DFT results

- pair of neutral Rh and Hg atoms in vacuum, for the lowest-energy unrestricted determinant found: scalar-relativistic PBE0 (remark: unlike r2SCAN's) net number of unpaired spins (0.45 Å apart) 3, net number of unpaired spins (1.1 Å apart) 3, net number of unpaired spins (2.6 Å apart) 1
- pair of neutral Ca and Tl atoms in vacuum, for the lowest-energy unrestricted determinant found: scalar-relativistic PBE0 (remark: unlike r2SCAN's) net number of unpaired spins (2.6 Å apart) 1
- an isolated pair of neutral Br and W atoms, lowest electronic state found, spin-unrestricted: scalar-relativistic r2SCAN net number of unpaired spins (0.8 Å apart) 1, net number of unpaired spins (0.9 Å apart) 1, net number of unpaired spins (1 Å apart) 1, net number of unpaired spins (1.1 Å apart) 1, net number of unpaired spins (1.2 Å apart) 1, net number of unpaired spins (1.3 Å apart) 1
- pair of neutral Sr and Zr atoms in vacuum, for the lowest-energy unrestricted determinant found: scalar-relativistic PBE0 (remark: unlike r2SCAN's) net number of unpaired spins (1.2 Å apart) 4, net number of unpaired spins (2 Å apart) 0.00